DFT results

- SeS (P1), +3% biaxial strain in the (001) plane, other dimensions held: rev-vdW-DF2 (remark: doubtful: it relaxed to a cell whose proportions differ from the given one's by over 8%) electron band mass 0.31 mₑ
- Li4ZrS4 (No. 121): WC electron band mass 0.70 mₑ
- MgCl2, free-standing 2D crystal, biaxial in-plane strain ε = +0.5%: HSE12s electron band mass 0.40 mₑ
- Pb3Te2Br2 (No. 12): GGA-PBEsol electron band mass 0.22 mₑ
- C6H9N5Pd (No. 2), at p = 8 GPa: DFT-LDA (remark: doubtful) electron band mass 3.83 mₑ
- wurtz-stannite MgCu2SiS4, biaxial ε_∥ = +0.75%, (100) plane: GGA-PBEsol electron band mass 0.23 mₑ
- TlBr2I (No. 194): GGA-PBEsol electron band mass 0.74 mₑ
- moganite (SiO2), under uniaxial strain of -1.5% in the [100] direction: MGGAC electron band mass 0.50 mₑ [observed: SiO2 (amorphous): electron mass = 0.5 m_e (film, tunnelling effective mass, thermally grown thin oxide, Fowler-Nordheim tunnelling)]